Simulation summary

| compound | symmetry | case | method | calculated largest spacing between adjacent energy levels near the Fermi level [eV] | calculated energy gap between occupied and unoccupied states [eV] |
|---|---|---|---|---|---|
| ordered HfGe0.5Si0.5O4 | Cmm2, orthorhombic | - | HSEsol | 4.490 | 4.490 |
| Al3PO7 | R3m, rhombohedral | neutral vacancy on the O sublattice (2-fold site), supercell size: 33 atoms | vdW-DF-C09 | 4.695 | 4.695 |